Calculated properties

compound & symmetry & case & method & result \\
\hline
NiSiP₂ & P4̄m2 & (001) in-plane biaxial strain of +1%, no out-of-plane cell relaxation & GAM & N(E) within ~0.2 eV of E_F 0.442 states/eV per atom; mean Fermi speed 4.548 10⁵ m/s; E_strain 2.148 meV/atom; ⟨σ_∥⟩ (tension positive) 2.136 GPa \\
YFeB & P4/nmm & +1% biaxial strain in the (001) plane & LDA & N(E) within ~0.2 eV of E_F 1.077 states/eV per atom; largest local spin magnetic moment μ_spin 0.000 μ_B \\
NbZrHfSb & I4/mmm & in the unit cell of ZrTiNbSb & PBEsol & N(E) within ~0.2 eV of E_F 0.580 states/eV per atom \\
GaMnVC & P3̄m1 & - & LDA & N(E) within ~0.2 eV of E_F 0.711 states/eV per atom; degree of spin polarisation around E_F 11.17 %; largest local spin magnetic moment μ_spin 1.728 μ_B \\